1. Ga4Sr3 in Immm, no. 71, (100) slab, 4.3 Å thick film: r²SCAN density of states within about 0.2 eV of the Fermi level 0.466 states/eV per atom
2. ordered Y2Ni4Al0.5Ga0.5Ge3 in I-42m, no. 121: r2SCAN+rVV10 volume 15.6 Å³ per atom